BaIr4Ge6 [I-42m], neutral germanium monovacancy (site 2 of 2), 33-atom supercell, referenced to the pure elements by hybrid DFT (HSE06) (remark: doubtful: it includes the strain energy of another functional's geometry) => formation energy 1.17 eV
NbMnCoGa(1 1 0) surface [F-43m], 4.2 Å thin film by hybrid DFT (HSE06) (remark: doubtful) => calculated band gap 0.35 eV
CsAuTe2Se [C2/c], neutral Te vacancy, 40-atom cell, from the pure elements by OFR2 (remark: doubtful: it includes the strain energy of another functional's geometry) => formation energy 0.49 eV
Cd9SnSe8 [R3m], far pair by PBE0-1/3 => net spin moment of the cell 4 μB, largest spin moment on one atom 0.477 μB
1T-titanium diselenide, lead incorporated on the titanium sublattice, on 1 of 9 sublattice sites by vdW-DF-C09 (remark: doubtful: it includes the strain energy of another functional's geometry) => substitution energy 4.22 eV
Ba5Ca [Amm2], (010) surface, 8.5 Å film by DFT (LDA) (remark: doubtful: it includes the strain energy of another functional's geometry) => surface energy 0.66 J/m²
NbAu5 [P2/m] by hybrid DFT (HSE06) => calculated band gap 0.00 eV
cesium tetrachloropalladate(II) (Cs2PdCl4) [P4/mmm], rubidium incorporated on the cesium sublattice, 12.5% Rb doping by hybrid DFT (HSE06) => calculated widest gap near the Fermi level 3.417 eV, calculated gap between filled and empty levels 3.417 eV
Fr2WOCl5(1 0 0) surface [I4mm], 7.1 Å thin film by HISS => density of states within about 0.2 eV of the Fermi level 0.552 states/eV per atom
ZnMoO4 [C2/c] by DFT (r2SCAN) => hole mass (harmonic mean over directions) 1.440 m_e
IrZn2Ge, (0001) surface slab, thickness t ≈ 8 Å (ordered-cell indices), Hg substitution at the outermost Zn sites by DFT (PBEsol) => mean distance to the nearest neighbour 2.665 Å, height between the outermost atoms 9.120 Å, distance from a replaced site to the nearest atom of the rest of the film 3.251 Å
Ti4SiC2As(11-20) surface [P-6m2], 4.6 Å thin film by DFT (PBEsol) => work function 3.74 eV